Task: estimate the r²SCAN result for CaTi₂Rh₃ (No. 123).
Answer: ε1 at 633 nm 4.7 and ε″(633 nm) 16

Q: What does r²SCAN give for YSc₃Ag₂ (No. 26)?
A: The ε1 at 633 nm is -2.8 and the ε″(633 nm) is 14.

Task: estimate the r²SCAN result for CaAgIn (No. 62).
Answer: ε1 at 633 nm -7.9 and ε″(633 nm) 22

Task: estimate the r²SCAN result for CaCu₂Au₁₀ (No. 69).
Answer: ε1 at 633 nm -10 and ε″(633 nm) 8.8

Task: estimate the r²SCAN result for GdFeCoSi2 (I-4m2).
Answer: ε1 at 633 nm 0.61 and ε″(633 nm) 15

Q: What does r²SCAN give for V₄CoIr₅ (No. 123)?
A: The ε1 at 633 nm is 4.0 and the ε″(633 nm) is 34.

Task: estimate the r²SCAN result for Rh4IrIn5 (P4/mmm).
Answer: ε1 at 633 nm 0.35 and ε″(633 nm) 15

Task: estimate the r2SCAN+rVV10 result for Rb2TlSb2 (C2/m).
Answer: ε1 at 633 nm 6.4 and ε″(633 nm) 5.8

Q: What does r²SCAN give for TiNbAlC (No. 164)?
A: The ε1 at 633 nm is 2.8 and the ε″(633 nm) is 17.

Task: estimate the r²SCAN result for SmAgSi (P-62m).
Answer: ε1 at 633 nm 9.7 and ε″(633 nm) 18

Q: What does r²SCAN give for NbMoB₂ (No. 26)?
A: The ε1 at 633 nm is 3.3 and the ε″(633 nm) is 18.

Task: estimate the r²SCAN result for La₅AgAu₄ (No. 123).
Answer: ε1 at 633 nm -4.5 and ε″(633 nm) 18

Q: What does r²SCAN give for Ca₂Au₆In (No. 164)?
A: The ε1 at 633 nm is -16 and the ε″(633 nm) is 15.

Task: estimate the r2SCAN+rVV10 result for Ta₂NiS₆ (No. 12).
Answer: ε1 at 633 nm 11 and ε″(633 nm) 5.8

Q: What does r²SCAN give for Ag₂ZnAl (No. 8)?
A: The ε1 at 633 nm is -10 and the ε″(633 nm) is 24.

Task: estimate the r²SCAN result for Ca₂NbIr₃ (No. 194).
Answer: ε1 at 633 nm 0.65 and ε″(633 nm) 24